Within r²SCAN, ZrFeCo (Imma, No. 74) is found to have an energy of formation of -0.21 eV per atom.

As measured, WS2 (C7, P63/mmc) has a formation enthalpy of -259.4 kJ/mol (298.15 K). Within r²SCAN+rVV10, 2H-tungsten disulfide (P6_3/mmc, No. 194) (NSP calculation) is found to have an energy of formation of -0.91 eV per atom.

Within r²SCAN, Ni2Cu3Ga8 (Cmmm) is found to have an energy of formation of -0.20 eV per atom.

Within r²SCAN, U2RhGe2 (C2/m, No. 12) is found to have an energy of formation of -0.58 eV per atom.

Ac2InTe (Fm-3m, No. 225) was studied in r²SCAN+rVV10, where its energy of formation equals -0.90 eV per atom.

Nb3Ge2 (P6_3/mcm, No. 193) was studied in r²SCAN, where its energy of formation equals -0.51 eV per atom.

Ti5Si2C3 (R-3m, No. 166) was studied in r²SCAN, where its energy of formation equals -0.90 eV per atom.

Within r²SCAN+rVV10, filled skutterudite BaPt4Ge12 is found to have an energy of formation of -0.38 eV per atom.